Computed values

formula & symmetry & theory & remark & result \\
\hline
intermetallic TaNb$_2$ & Cmmm, #65 & r2SCAN & - & lightness (L*) 75; CIELAB a* 3; b* value -4; chroma C* 5 \\
strontium niobium oxide (SrNb$_4$O$_{11}$) & P6$_3$22, #182 & r2SCAN & - & r2SCAN-calculated gap in the absence of spin-orbit effects 3.22 eV \\
Y2MnRh3 & R-3m & r2SCAN & metallic, and in good metals electrons carry most of the heat & B/G 2.71; longitudinal elastic wave velocity (v$_l$) 4.85 km/s; transverse wave speed c$_T$ 2.41 km/s; average acoustic velocity 2.71 km/s; θ$_D$ 309 K; amorphous limit of the lattice thermal conductivity 0.79 W m-1 K-1 \\
bismuth magnesium gallium sulfide (BiMgGaS$_4$) & Imma, #74 & r2SCAN & - & average volume of bismuth atoms by Bader partitioning 20.7 Å3; average volume of magnesium atoms by Bader partitioning 5.9 Å3; average volume of gallium atoms by Bader partitioning 13.5 Å3; average volume of sulfur atoms by Bader partitioning 29.1 Å3 \\